* GaCuBr4 in C2: r²SCAN+D4 static εr 5.4
* GaInCu2O4 in C2/m: DFT-PBEsol conduction-band effective mass 0.46 mₑ
* N3SO2F in Cc: HSE03 theoretical bandgap energy 5.83 eV
* Mo3RuNb4 in P4/mmm: DFT-PBEsol theoretical bandgap energy 0.00 eV
* TiTaGe in Fmmm: DFT-PBEsol longitudinal sound speed in the polycrystalline material 5.627 km s⁻¹, aggregate shear-wave velocity VS 3.295 km s⁻¹, Debye temperature derived from elastic moduli 430.2 K
* Sc2CuAgS4 in I-42m: SevenNet-l3i5 (machine-learned potential) lowest q = 0 optical phonon frequency ν_opt (minus sign if imaginary) 29.99 cm^-1
* wurtzite GaAs in P6_3mc, biaxially strained by -1.5% in the (11-20) plane: DFT (LDA) strain energy 5.053 meV atom⁻¹, direction-averaged in-plane stress σip (positive for tension) -2.483 GPa
* Zr2ScMg in P4mm: AM05 DOS near EF (about ±0.2 eV) 1.171 states/eV per atom, average electron speed at the Fermi level 1.973 10⁵ m/s
* BeCu2Cl4 in I-42m, at 8 GPa: HSE03 volume per atom 17.4 Å³/atom
* RhBaPO6 in P312: PBEsol+DMFT largest local d moment surviving at long times in the paramagnet 1.245 Bohr magnetons, maximum instantaneous local moment of a d shell 1.789 Bohr magnetons
* L12 Ir3Ti, at a pressure of 5 GPa: DFT-PBEsol lowest q = 0 optical phonon frequency ν_opt (minus sign if imaginary) 138.4 cm^-1
* AlInYLa in F-43m, in the LaYInZn lattice: SCAN+rVV10 DOS near EF (about ±0.2 eV) 0.423 states/eV per atom, average electron speed at the Fermi level 5.270 10⁵ m/s
* CaGeTe2 in R-3m, at a pressure of 4 GPa: r²SCAN0 theoretical lowest direct bandgap 2.630 eV
* In2Ti3Hf3 in C222: DFT-PBEsol bulk elastic modulus 114 GPa
* LaFClI in R3m, biaxially strained by -1.5% in the (0001) plane: rVV10 (remark: without LO-TO splitting) highest optical phonon frequency at Γ 324 cm^-1
* PtAg3 in Pm-3m, at 8 GPa: DFT-r2SCAN (remark: without LO-TO splitting) highest optical phonon frequency at Γ 201 cm^-1
* MoGaB4 in Immm: PET-OMat-S (machine-learned potential) arithmetic mean of the Voigt and Reuss shear moduli 133.3 GPa, VRH Young's modulus 334.1 GPa, polycrystalline Poisson's ratio ν (Hill average) 0.253, longitudinal sound speed in the polycrystalline material 7.941 km s⁻¹, aggregate shear-wave velocity VS 4.564 km s⁻¹, Debye temperature derived from elastic moduli 724.5 K
* Zr2Te in P6_3/mmc: optPBE-vdW volume per atom 24.8 Å³/atom
* HfTa2Nb2 in C2/m: DFT-HSE06 enthalpy of formation 0.07 eV per atom
* Ag5Rh in P4/mmm: DFT (LDA) enthalpy of formation 0.12 eV per atom
* LaCuSb in I41md: DFT-PBEsol volume per atom 23.9 Å³/atom
* NiMoW2 in P4/mmm: DFT-PBEsol Debye temperature derived from elastic moduli 331.1 K
* AgHg2TlSe2S2 in Cm: r²SCAN+SOC enthalpy of formation -0.23 eV per atom
* 2H-AlCuO2: DFT-PBEsol enthalpy of formation -2.16 eV per atom